DFT results

[rev-vdW-DF2] SiO2 (amorphous, surface OH: 4.1 nm⁻²), band of the Si-O stretch of OH bonded to Si (mixed with the motion of the slab's own bonds; the lower in wavenumber of 2 such; one mode per cell) at the reacting site before the step O-H* + SiCl4 → O-SiCl3* + HCl, lateral cell size 1.5 nm² (remark: one small patch, and a learned potential made the glass): average length of the stretching bonds = 1.649 Å
[rev-vdW-DF2] Si(100)-(2×1):H with one H bonded to each Si of every dimer, band of the antisymmetric Si-Cl stretch of Cl bonded to Si (2 modes per cell) at the reacting site after the step Si-H* + SiCl4 → Si-SiCl3* + HCl, lateral cell size 1.2 nm² (remark: the product may have lower forms): average length of the stretching bonds = 2.066 Å